First-principles data

Crystal, Case, Functional, Remark, Quadrupole coupling C_Q of ⁶⁷Zn [MHz]
amorphous InGaZnO₄ with a low mass density of 5.24 g cm⁻³, "Zn atom (bonded to 3 O; to 4 O without the defect; 1.62 Å from the defect) at an O vacancy (charge 0; the missing O was bonded to 1 Ga and 2 Zn; nearest metals Ga at 1.4 Å, Zn at 1.6 Å, Zn at 2.4 Å, Zn at 3.2 Å and In at 3.5 Å)", LAK on r²SCAN geometries, such values missed their lab check; a learned potential made the glass, -13.1
amorphous In-Ga-Zn oxide (In:Ga:Zn = 1:3:2), "Zn atom (bonded to 4 O; 2.92 Å from the defect) at interstitial H (charge -1; as a hydroxyl; nearest metals Ga at 2.3 Å, Zn at 2.6 Å, Ga at 2.7 Å, Zn at 2.9 Å and Zn at 3.3 Å)", LAK on r²SCAN geometries, "such values missed their lab check; a learned potential made the glass; metals trap two of the electrons, and in HSE06 such forms are almost never as stable as charge +1", 16.6
amorphous 1:3:6 indium-gallium-zinc oxide, "Zn atom (bonded to 4 O; 3.60 Å from the defect) at an O vacancy holding one H (charge -1; as H on metal; the missing O was bonded to 1 In, 2 Ga and 1 Zn; nearest metals Ga at 1.7 Å, Ga at 1.7 Å, Zn at 1.9 Å, In at 2.6 Å and Ga at 3.2 Å)", LAK on r²SCAN geometries, "such values missed their lab check; a learned potential made the glass; metals trap two of the electrons, and in HSE06 such forms are almost never as stable as charge +1", 49.3
In-Zn-O in the amorphous phase (In:Zn at. ratio 1:3), "Zn atom (bonded to 4 O; 3.32 Å from the defect) at an O vacancy (charge +2; the missing O was bonded to 1 In and 4 Zn; nearest metals Zn at 2.0 Å, Zn at 2.0 Å, In at 2.3 Å, Zn at 2.8 Å and Zn at 2.9 Å)", HSE06 on r²SCAN geometries, such values missed their lab check; a learned potential made the glass, -15.5
amorphous 2:1:3 indium-gallium-zinc oxide, "Zn atom (bonded to 4 O; 3.47 Å from the defect) at an O vacancy holding one H (charge +1; as H on metal; the missing O was bonded to 2 In and 1 Zn; nearest metals Zn at 1.8 Å, In at 2.0 Å, In at 2.3 Å, In at 3.3 Å and Zn at 3.5 Å)", LAK on r²SCAN geometries, such values missed their lab check; a learned potential made the glass, -15.5